As measured, VP (P63/mmc) has a density of 5 g/cm³ (X-ray). According to r2SCAN, vanadium phosphide (I41md, no. 109) has a lattice constant a of 3.155 Å, a lattice parameter c of 10.58 Å, a mass density of 5.163 g/cc, an avg. NN distance r_NN of 2.375 Å and a minimum interatomic distance of 2.375 Å.

In experiments on YSe (Fm-3m), a = 5.703 Å (rock-salt). According to r2SCAN, B1 yttrium monoselenide has a lattice constant a of 5.760 Å.

At the r2SCAN level, Au substituting for Pd (site 2 of 2) in NaPd3Ge2 (Imma) (1 in 18) shows a lattice constant a of 7.298 Å, a length of lattice vector b of 10.04 Å, a lattice parameter c of 5.820 Å, an average distance from the dopant site to its 4 nearest neighbors of 2.588 Å and an atomic volume change ΔΩ/Ω_0 of 0.707 %.

According to r2SCAN, InGa3N3As (Cm, no. 8) has a lattice constant a of 12.72 Å, a length of lattice vector b of 3.511 Å, a lattice parameter c of 5.995 Å, a mass density of 6.109 g/cc, an avg. NN distance r_NN of 2.058 Å and an angle β between the conventional lattice vectors a and c of 116.4 degrees.

According to HSE06, Ga2PAs (Pmc21) has a lattice constant a of 3.923 Å, a length of lattice vector b of 6.798 Å, a lattice parameter c of 6.465 Å, a mass density of 4.727 g/cc, an avg. NN distance r_NN of 2.386 Å and an average nearest-neighbor distance around Ga (CN = 4) of 2.410 Å.

At the r2SCAN level, a tungsten-for-aluminum substitution in chalcopyrite copper aluminum sulfide (1 in 8) shows a lattice constant a of 5.294 Å, a lattice parameter c of 10.54 Å, an average distance from the dopant site to its 4 nearest neighbors of 2.321 Å and an atomic volume change ΔΩ/Ω_0 of 0.554 %.

At the r2SCAN level, HfRh4Ga3 (P4/mmm, no. 123) shows a lattice constant a of 4.185 Å and a lattice parameter c of 6.582 Å.

At the r2SCAN level, a bismuth-for-silicon substitution (site 2 of 2) in AuSiAs (P1, no. 1) (1 in 12) shows a lattice constant a of 4.847 Å, a length of lattice vector b of 4.890 Å, a lattice parameter c of 6.286 Å, an average distance from the dopant site to its 4 nearest neighbors of 2.683 Å and an atomic volume change ΔΩ/Ω_0 of 2.660 %.

According to r2SCAN, Ca4N2BrI (R-3m, no. 166) has a lattice constant a of 3.756 Å and a lattice parameter c of 42.35 Å.

According to r2SCAN, Ir2PtGe4 (C2/m) has a lattice constant a of 12.14 Å, a length of lattice vector b of 3.655 Å, a lattice parameter c of 6.199 Å, a mass density of 11.52 g/cc, an avg. NN distance r_NN of 2.419 Å and an angle β between the conventional lattice vectors a and c of 114.2 degrees.

At the r2SCAN level, Ge substituting for As (next to 3 Ga and 1 In) in InGa3As3Sb (P3m1) (1 in 12) shows a lattice constant a of 4.142 Å, a lattice parameter c of 13.81 Å, an average distance from the dopant site to its 4 nearest neighbors of 2.483 Å and an atomic volume change ΔΩ/Ω_0 of -0.456 %.

At the PBEsol level, Ti2CrCo (Fm-3m) shows a lattice constant a of 5.905 Å.